First-principles data

gaseous WF5Cl⁺, doublet, cation of: chloropentafluorotungsten
functional: ωB97X-D3(BJ)
shortest centre–ligand W–F bond distance: 1.776 Å
longest W–F distance from the central atom to a ligand: 1.808 Å
internuclear separation R(W–Cl): 2.645 Å
minimum Cl-W-F angle: 77 deg
maximum Cl-W-F angle: 180 deg
smallest fluorine–tungsten–fluorine angle: 89 deg

gaseous [WF5]2
functional: PBE0-D3(BJ)
remark: a ground state's spin is unsure
d$_{min}$(W-F), central atom to ligand: 1.819 Å
longest center-to-ligand W-F distance: 2.088 Å
central W atomic charge from intrinsic atomic orbitals: 2.21 e
Bader partial charge on the W centre: 3.12 e
internuclear distance between the central atoms: 3.337 Å

gaseous WF6(NHMe2)⁻, doublet, in loosely held pieces, anion of: (dimethylamine)hexafluorotungsten
functional: ωB97X-D3(BJ)
shortest W–F distance: 1.868 Å
internuclear separation R(W–N): 4.081 Å